Calculated properties

HISS gives a (110) film of Au8Sb (about 13 Å thick, with Pd for the outermost Au) a work function φ of 4.7 eV.
GGA-PBEsol gives the (10-11) facet of Pd2Ni3 (space group #166) (t_film = 9.0 Å) a work function φ of 4.9 eV.
r2SCAN meta-GGA predicts that a sheet of 1T-NbTe2 (2 layers thick) has a work function φ of 4.7 eV.
r2SCAN meta-GGA gives the (010) facet of V4Cr3 (space group #8) (t_film = 5.8 Å) a work function φ of 4.0 eV.
vdW-DF2 gives the (110) facet of Zr3GeO (space group #63) (t_film = 13.4 Å) a work function φ of 4.0 eV.
HISS+SOC predicts that the (110) facet of L21 TiPd2In (t_film = 4.5 Å) has a work function φ of 4.2 eV.
GGA-PBEsol gives the (010) facet of V11Cr (space group #65) (t_film = 18.8 Å) a work function φ of 4.9 eV.
GGA-PBEsol predicts that the (110) surface of Ni4CuAl3 (space group P4/mmm) (6.1 Å film) has a work function φ of 4.9 eV.